Calculated properties

Crystal & Symmetry & System & Functional & Remark & Result \\
\hline
AgMoRu5W & #38 & +2.4% isotropic strain within the (001) plane & r2SCAN meta-GGA & doubtful: the average over energy may be far from the value at the Fermi level itself, and can even change the other way & density of states within about 0.2 eV of the Fermi level 0.754 states/eV per atom \\
Fe2Pt & #164 & at 20 GPa & HSE06 hybrid DFT & - & density of states within about 0.2 eV of the Fermi level 0.379 states/eV per atom; spin polarisation near the Fermi level -41.82 %; largest spin moment on one atom 3.373 μB \\